According to r2SCAN+rVV10, a free-standing (101) slab of polar orthorhombic (Pca21) HfO2 with 8 cation layers (polar axis along c, 3 NH3 adsorbed on each surface per 36 Å² cell) (remark: not checked against measurements; it may have no barrier to the lower form; only metastable) has a spacing between cation layers 7 and 8 (counted from the polarization's positive face) of 1.710 Å. According to r2SCAN+rVV10, a free-standing (011) film of 8 cation layers cut from polar orthorhombic (Pca21) ZrO2 (polar axis c, with 3 HF taken up on each face per 38 Å² cell) (remark: not checked against measurements) has a spacing between cation layers 7 and 8 (counted from the polarization's positive face) of 1.752 Å.